P-doped Σ7 (321)[1̄11] symmetric tilt grain boundary in fcc Ir, Ir substitutional site, 0.5 Å off the boundary plane, 1 solute/0.83 nm²
functional: DFT (r2SCAN)
remark: this method missed its lab check
E_seg relative to a substitutional site in bulk Ir (negative if bound): -1.94 eV